First-principles data

## Al (space group Fm-3m), +0.5% biaxial strain in the (110) plane
RPBE results
remark: doubtful: the k-mesh, or the interpolation on it, may be too coarse
strain energy: 0.165 meV/atom
average of the two in-plane principal stresses (tension taken as positive): 0.557 GPa

## ZB InP, +1.5% axial strain in the [001] direction
Vashishta (force field) results
strain energy: 1.094 meV/atom
σ (uniaxial, tension positive): 0.939 GPa

## wurtzite AlN, (0001) plane strained biaxially by +1.2%
MEAM (force field) results
strain energy: 3.258 meV/atom
average of the two in-plane principal stresses (tension taken as positive): 4.024 GPa

## 3C-SiC (space group F-43m), +2% uniaxial strain along [110]
EDIP (force field) results
strain energy: 4.741 meV/atom
σ (uniaxial, tension positive): 7.198 GPa

## B1 TiC, (001) plane strained biaxially by -0.8%
GFN1-xTB (tight binding) results
strain energy: 1.970 meV/atom
average of the two in-plane principal stresses (tension taken as positive): -4.171 GPa

## NiSi$_2$ (space group Fm$\bar{3}$m), sheared by +3% between the [001] and [110] axes
PET-OMAD-S (machine-learned potential) results
strain energy: 1.860 meV/atom
stress in shear: 1.558 GPa

## w-BN (space group P63mc), +1.5% shear strain between [1-100] and [0001]
PET-OMAD-S (machine-learned potential) results
strain energy: 1.277 meV/atom
stress in shear: 4.662 GPa

## CaZn$_2$Sb$_2$ (space group P$\bar{3}$m1), (0001) plane strained biaxially by -2%
SevenNet-l3i5 (machine-learned potential) results
strain energy: 4.713 meV/atom
average of the two in-plane principal stresses (tension taken as positive): -1.440 GPa

## InGaP2 (space group P3m1), +2.4% uniaxial strain along [0001]
LAK results
strain energy: 5.195 meV/atom
σ (uniaxial, tension positive): 3.139 GPa

## β-Li$_3$N, +3% axial strain in the [1$\bar{1}$00] direction
PET-MAD-S 1.6+D3(BJ) (machine-learned potential) results
strain energy: 2.443 meV/atom
σ (uniaxial, tension positive): 3.047 GPa

## B1 MgO, sheared by +3% between the [001] and [110] axes
rigid-ion Morse (force field) results
strain energy: 2.814 meV/atom
stress in shear: 3.155 GPa

## zinc-blende GaP (space group F$\bar{4}$3m), (001) plane strained biaxially by +0.8%
PET-OMAD-S (machine-learned potential) results
strain energy: 0.888 meV/atom
average of the two in-plane principal stresses (tension taken as positive): 0.911 GPa